Computed values

Hg8S3Se3Te2 (P3m1)
functional: r²SCAN+D3(BJ)-ATM
E_form: -0.2 eV per atom

Tl2Ga2Se3Te (P3m1)
functional: SevenNet-0+D3(BJ) (machine-learned potential)
E_form: -0.3 eV per atom

C3HfN3Ti5 (Pm, no. 6)
functional: WC
E_form: -1.6 eV per atom

Mg2Cd3Sn3O8 (P4mm)
functional: PBE+D3(BJ)
E_form: -1.3 eV per atom

La3O8Re (Cmcm, no. 63)
functional: PW91
remark: doubtful: it includes the strain energy of another functional's geometry
E_form: -3.0 eV per atom

Li4Co3AlO8 (R-3m)
functional: PBE+U
E_form: -2.1 eV per atom

GeSn3O8 (P-4m2)
functional: DFT-PBEsol
E_form: -1.6 eV per atom

Te8W5 (P-3m1, no. 164)
functional: DFT-PBE
E_form: 0.4 eV per atom

ordered In0.25Ga0.25Al0.5Sb (Pmm2, no. 25)
functional: r²SCAN+D4
remark: doubtful: it includes the strain energy of another functional's geometry
E_form: -0.2 eV per atom

ordered PdTe0.5Se0.5S (P21, no. 4)
functional: DFT (LDA)
remark: doubtful: it includes the strain energy of another functional's geometry
E_form: -0.3 eV per atom

YNbSi2 (Pmc21)
functional: DFT-PBE
E_form: -0.6 eV per atom

Ba2ZrNbO6 (Fm-3m)
functional: DFT-PBEsol
E_form: -3.2 eV per atom

IrPtSi2 (Pmm2)
functional: PET-OMat-S (machine-learned potential)
E_form: -0.6 eV per atom

Hf2N3Ti (C2/m, no. 12), C2/m configuration
functional: WC
remark: doubtful: it includes the strain energy of another functional's geometry
E_form: -2.1 eV per atom

DyFeGe (Pnma, no. 62)
functional: DFT-PBE
E_form: -0.5 eV per atom

CdPb3S2Te2 (Cmm2, no. 35)
functional: SevenNet-0 (machine-learned potential)
E_form: -0.4 eV per atom